Calculated properties

RhCuSb6 in C2/m / r2SCAN+rVV10 / mean Rh Bader volume: 19.9 Å³ / mean Cu Bader volume: 14.8 Å³ / mean Sb Bader volume: 27.8 Å³